DFT results

## Si(111), with one CH3 on each top Si atom, one impact of a neutral 50 eV Ar atom, incident along the normal, on a line that passes 1.03 Å from H 2.3 Å above the top and 1.30 Å from H 2.3 Å above the top, slab at 0 K, at the moment of the greatest force on the projectile
PBEsol on r2SCAN geometries results
remark: not checked against measurements; one trajectory, not a mean
P.E. w.r.t. the resting slab and a non-interacting projectile: 26.28 eV

## non-crystalline SiO2 with 2.1 O–Si(CH3)3 and 2.1 OH per nm², one impact of a neutral 50 eV Ar atom, incidence along the normal, impact parameter b = 1.55 Å to H at height 1.8 Å above the top and b = 1.67 Å to H at height 1.9 Å above the top, aimed 0.1 Å from the highest Si atom, slab at 0 K, at maximum projectile force
RPBE on r2SCAN geometries results
remark: not checked against measurements; one trajectory, not a mean; a learned potential made the glass
P.E. w.r.t. the resting slab and a non-interacting projectile: 26.92 eV

## reconstructed bare β-Si3N4(0001), one impact of a neutral 25 eV O atom, perpendicular impact, aimed 1.78 Å laterally from a N atom 0.8 Å beneath the top and 0.46 Å from a Si atom 1.9 Å beneath the top, 0 K slab, at the instant of greatest force on the projectile
r2SCAN+rVV10 on r2SCAN geometries results
remark: not checked against measurements; one trajectory, not a mean
P.E. w.r.t. the resting slab and a non-interacting projectile: 16.12 eV